Computed values

* phenol adsorbed on fluorinated α-Al2O3(0001), with 15.3 bridging F per nm², 0.73 intact molecules per nm²: r2SCAN+rVV10 (remark: not checked against measurements) binding energy to the surface (negative if bound) -0.47 eV
* H2 on the (321) surface of molybdenum precovered with 10.8 fluorine atoms per nm², periodic surface cell of 1.11 square nanometres: optB88-vdW//rev-vdW-DF2 (remark: the same calculation in rev-vdW-DF2 missed its lab check on clean surfaces) ΔE_ads (negative for stable adsorption) -0.10 eV
* Ru(EtCp)2 adsorbed on bare Ti(0001), coverage 0.84 per nm², intact: vdW-DF2 (remark: the same calculation in r2SCAN+rVV10 missed its lab check; partly dissociated, with a bond stretched by over 18%; at best metastable, as a reacted form is lower in r2SCAN+rVV10) binding energy to the surface (negative if bound) -2.22 eV
* C2H4 on the 2×1 reconstructed Si(100) surface terminated by one Cl per dimer atom, 0.85 intact molecules per nm²: HSE06-D3//r2SCAN+rVV10 (remark: not checked against measurements; at best metastable, as a reacted form is lower in r2SCAN+rVV10) binding energy to the surface (negative if bound) -0.18 eV